Calculated properties

With LAK on r2SCAN geometries, we obtain for an O vacancy (charge +1; the missing O was bonded to 2 In and 2 Zn; nearest metals In at 1.8 Å, Zn at 2.3 Å, Zn at 2.6 Å, In at 2.6 Å and Zn at 3.3 Å) in indium zinc oxide (amorphous, 2 In per 1 Zn) (remark: not checked against measurements; a learned potential made the glass; it may ionize in a larger cell; this form is never the stable one in HSE06) a second-moment width √M2 of the full In, Ga and H ESR hyperfine envelope of 452.7 mT, a root-mean-square width of the entire electron spin resonance spectrum arising from indium, gallium and hydrogen hyperfine interactions (neglecting the nucleus that broadens it most) of 12.5 mT and a spin-density participation ratio normalised to a cell of about 170 atoms of 0.040.

Calculations on interstitial H (charge 0; as H on metal; nearest metals Zn at 1.9 Å, Zn at 1.9 Å, Zn at 2.8 Å, Ga at 2.9 Å and Ga at 3.4 Å) in gallium zinc oxide (amorphous, 1 Ga per 2 Zn) with LAK on r2SCAN geometries (remark: not checked against measurements; a learned potential made the glass; the structure isn't a minimum in HSE06; this form is never the stable one in HSE06) yield a second-moment width √M2 of the full In, Ga and H ESR hyperfine envelope of 16.2 mT, a root-mean-square width of the entire electron spin resonance spectrum arising from indium, gallium and hydrogen hyperfine interactions (neglecting the nucleus that broadens it most) of 1.0 mT and a spin-density participation ratio normalised to a cell of about 160 atoms of 0.038.

Calculations on interstitial H (charge 0; as H on metal; nearest metals In at 2.2 Å, In at 2.6 Å, Ga at 2.6 Å, In at 2.7 Å and In at 3.0 Å) in amorphous mixed oxide of indium, gallium and zinc in the atomic proportions 4:1:1 with r2SCAN (remark: not checked against measurements; a learned potential made the glass; the structure isn't a minimum in HSE06; this form is never the stable one in HSE06) yield a second-moment width √M2 of the full In, Ga and H ESR hyperfine envelope of 45.2 mT, a root-mean-square width of the entire electron spin resonance spectrum arising from indium, gallium and hydrogen hyperfine interactions (neglecting the nucleus that broadens it most) of 23.9 mT and a spin-density participation ratio normalised to a cell of about 170 atoms of 0.025.

With r2SCAN, we obtain for an O vacancy holding one H (charge 0; as H on metal; the missing O was bonded to 3 In and 1 Zn; nearest metals Zn at 1.9 Å, In at 2.5 Å, Zn at 2.6 Å, In at 2.6 Å and In at 2.8 Å) in amorphous mixed oxide of indium, gallium and zinc in the atomic proportions 5:1:6 (remark: not checked against measurements; a learned potential made the glass; the structure isn't a minimum in HSE06; it may ionize in a larger cell; this form is never the stable one in HSE06) a second-moment width √M2 of the full In, Ga and H ESR hyperfine envelope of 293.4 mT, a root-mean-square width of the entire electron spin resonance spectrum arising from indium, gallium and hydrogen hyperfine interactions (neglecting the nucleus that broadens it most) of 44.0 mT and a spin-density participation ratio normalised to a cell of about 160 atoms of 0.099.

With HSE06 on r2SCAN geometries, we obtain for an O vacancy (charge +1; the missing O was bonded to 2 In and 2 Ga; nearest metals In at 2.1 Å, Ga at 2.3 Å, In at 2.3 Å, Ga at 2.4 Å and In at 3.0 Å) in amorphous mixed oxide of indium, gallium and zinc in the atomic proportions 3:2:1 (remark: not checked against measurements; a learned potential made the glass; it may ionize in a larger cell; this form is never the stable one in HSE06) a second-moment width √M2 of the full In, Ga and H ESR hyperfine envelope of 398.1 mT, a root-mean-square width of the entire electron spin resonance spectrum arising from indium, gallium and hydrogen hyperfine interactions (neglecting the nucleus that broadens it most) of 50.8 mT and a spin-density participation ratio normalised to a cell of about 170 atoms of 0.055.

Calculations on an O vacancy (charge +1; the missing O was bonded to 1 In, 1 Ga and 2 Zn; nearest metals Zn at 2.1 Å, Ga at 2.2 Å, In at 2.4 Å, Zn at 2.9 Å and Zn at 2.9 Å) in reduced-density amorphous InGaZnO4 (ρ = 4.75 g cm⁻³) with r2SCAN (remark: not checked against measurements; a learned potential made the glass; this form is never the stable one in HSE06) yield a second-moment width √M2 of the full In, Ga and H ESR hyperfine envelope of 683.4 mT, a root-mean-square width of the entire electron spin resonance spectrum arising from indium, gallium and hydrogen hyperfine interactions (neglecting the nucleus that broadens it most) of 8.4 mT and a spin-density participation ratio normalised to a cell of about 170 atoms of 0.025.

Calculations on an O vacancy (charge +1; the missing O was bonded to 1 In and 2 Ga; nearest metals Ga at 1.8 Å, Ga at 1.8 Å, In at 2.3 Å, Zn at 3.1 Å and Ga at 3.4 Å) in amorphous mixed oxide of indium, gallium and zinc in the atomic proportions 1:1:2 with LAK on r2SCAN geometries (remark: not checked against measurements; a learned potential made the glass; this form is never the stable one in HSE06) yield a second-moment width √M2 of the full In, Ga and H ESR hyperfine envelope of 39.3 mT, a root-mean-square width of the entire electron spin resonance spectrum arising from indium, gallium and hydrogen hyperfine interactions (neglecting the nucleus that broadens it most) of 18.8 mT and a spin-density participation ratio normalised to a cell of about 160 atoms of 0.067.

With LAK on r2SCAN geometries, we obtain for an O vacancy holding one H (charge 0; as H on metal; the missing O was bonded to 2 Ga and 1 Zn; nearest metals Zn at 1.8 Å, Ga at 1.9 Å, Zn at 2.5 Å, Ga at 2.8 Å and Ga at 3.3 Å) in gallium zinc oxide (amorphous, 1 Ga per 1 Zn) (remark: not checked against measurements; a learned potential made the glass; this form is never the stable one in HSE06) a second-moment width √M2 of the full In, Ga and H ESR hyperfine envelope of 110.3 mT, a root-mean-square width of the entire electron spin resonance spectrum arising from indium, gallium and hydrogen hyperfine interactions (neglecting the nucleus that broadens it most) of 1.4 mT and a spin-density participation ratio normalised to a cell of about 160 atoms of 0.034.

Calculations on an O vacancy (charge +1; the missing O was bonded to 1 In, 2 Ga and 1 Zn; nearest metals Ga at 1.8 Å, In at 1.9 Å, Ga at 2.5 Å, Zn at 2.6 Å and Ga at 3.8 Å) in amorphous mixed oxide of indium, gallium and zinc in the atomic proportions 1:2:1 with LAK on r2SCAN geometries (remark: not checked against measurements; a learned potential made the glass; this form is never the stable one in HSE06) yield a second-moment width √M2 of the full In, Ga and H ESR hyperfine envelope of 111.0 mT, a root-mean-square width of the entire electron spin resonance spectrum arising from indium, gallium and hydrogen hyperfine interactions (neglecting the nucleus that broadens it most) of 63.4 mT and a spin-density participation ratio normalised to a cell of about 170 atoms of 0.050.

Calculations on an O vacancy (charge +1; the missing O was bonded to 1 Ga and 2 Zn; nearest metals Zn at 1.6 Å, Ga at 1.8 Å, Zn at 2.4 Å, Zn at 2.6 Å and Ga at 2.8 Å) in amorphous mixed oxide of indium, gallium and zinc in the atomic proportions 1:3:6 with HSE06 on r2SCAN geometries (remark: not checked against measurements; a learned potential made the glass; this form is never the stable one in HSE06) yield a second-moment width √M2 of the full In, Ga and H ESR hyperfine envelope of 70.5 mT, a root-mean-square width of the entire electron spin resonance spectrum arising from indium, gallium and hydrogen hyperfine interactions (neglecting the nucleus that broadens it most) of 4.0 mT and a spin-density participation ratio normalised to a cell of about 150 atoms of 0.041.

Calculations on an O vacancy (charge +1; the missing O was bonded to 3 In and 1 Ga; nearest metals In at 2.0 Å, In at 2.2 Å, In at 2.3 Å, Ga at 2.9 Å and Zn at 3.2 Å) in amorphous In-Ga-Zn oxide (In:Ga:Zn = 3:1:2) with r2SCAN (remark: not checked against measurements; a learned potential made the glass; this form is never the stable one in HSE06) yield a second-moment width √M2 of the full In, Ga and H ESR hyperfine envelope of 274.8 mT, a root-mean-square width of the entire electron spin resonance spectrum arising from indium, gallium and hydrogen hyperfine interactions (neglecting the nucleus that broadens it most) of 99.4 mT and a spin-density participation ratio normalised to a cell of about 170 atoms of 0.060.

With r2SCAN, we obtain for an O vacancy (charge +1; the missing O was bonded to 2 In, 1 Ga and 1 Zn; nearest metals Ga at 1.8 Å, In at 2.3 Å, In at 2.4 Å, Zn at 2.5 Å and Ga at 3.2 Å) in amorphous In-Ga-Zn oxide (In:Ga:Zn = 2:1:3) (remark: not checked against measurements; a learned potential made the glass; it may ionize in a larger cell; this form is never the stable one in HSE06) a second-moment width √M2 of the full In, Ga and H ESR hyperfine envelope of 72.2 mT, a root-mean-square width of the entire electron spin resonance spectrum arising from indium, gallium and hydrogen hyperfine interactions (neglecting the nucleus that broadens it most) of 60.0 mT and a spin-density participation ratio normalised to a cell of about 160 atoms of 0.116.

With HSE06 on r2SCAN geometries, we obtain for an O vacancy (charge +1; the missing O was bonded to 2 Ga and 1 Zn; nearest metals Ga at 1.8 Å, Ga at 1.9 Å, Zn at 2.7 Å, Ga at 3.5 Å and Zn at 3.6 Å) in amorphous mixed oxide of indium, gallium and zinc in the atomic proportions 1:3:2 (remark: not checked against measurements; a learned potential made the glass; this form is never the stable one in HSE06) a second-moment width √M2 of the full In, Ga and H ESR hyperfine envelope of 50.4 mT, a root-mean-square width of the entire electron spin resonance spectrum arising from indium, gallium and hydrogen hyperfine interactions (neglecting the nucleus that broadens it most) of 33.2 mT and a spin-density participation ratio normalised to a cell of about 170 atoms of 0.043.

Calculations on an O vacancy (charge +1; the missing O was bonded to 1 In and 2 Ga; nearest metals Ga at 1.8 Å, In at 2.1 Å, Ga at 2.6 Å, Ga at 3.4 Å and Ga at 3.7 Å) in amorphous mixed oxide of indium, gallium and zinc in the atomic proportions 2:3:1 with r2SCAN (remark: not checked against measurements; a learned potential made the glass; this form is never the stable one in HSE06) yield a second-moment width √M2 of the full In, Ga and H ESR hyperfine envelope of 168.7 mT, a root-mean-square width of the entire electron spin resonance spectrum arising from indium, gallium and hydrogen hyperfine interactions (neglecting the nucleus that broadens it most) of 39.4 mT and a spin-density participation ratio normalised to a cell of about 170 atoms of 0.054.

Calculations on an O vacancy holding two H (charge +1; as two H on metals; the missing O was bonded to 2 In and 2 Zn; nearest metals Zn at 2.0 Å, In at 2.0 Å, Zn at 2.2 Å, In at 2.9 Å and Ga at 3.0 Å) in amorphous mixed oxide of indium, gallium and zinc in the atomic proportions 1:1:4 with HSE06 on r2SCAN geometries (remark: not checked against measurements; a learned potential made the glass; the structure isn't a minimum in HSE06; this form is never the stable one in HSE06) yield a second-moment width √M2 of the full In, Ga and H ESR hyperfine envelope of 18.3 mT, a root-mean-square width of the entire electron spin resonance spectrum arising from indium, gallium and hydrogen hyperfine interactions (neglecting the nucleus that broadens it most) of 10.9 mT and a spin-density participation ratio normalised to a cell of about 160 atoms of 0.040.

With r2SCAN, we obtain for an O vacancy (charge +1; the missing O was bonded to 2 In and 1 Zn; nearest metals Zn at 1.8 Å, In at 2.2 Å, In at 2.3 Å, Zn at 3.2 Å and Zn at 3.3 Å) in indium zinc oxide (amorphous, 1 In per 3 Zn) (remark: not checked against measurements; a learned potential made the glass; it may ionize in a larger cell; this form is never the stable one in HSE06) a second-moment width √M2 of the full In, Ga and H ESR hyperfine envelope of 356.2 mT, a root-mean-square width of the entire electron spin resonance spectrum arising from indium, gallium and hydrogen hyperfine interactions (neglecting the nucleus that broadens it most) of 28.0 mT and a spin-density participation ratio normalised to a cell of about 150 atoms of 0.063.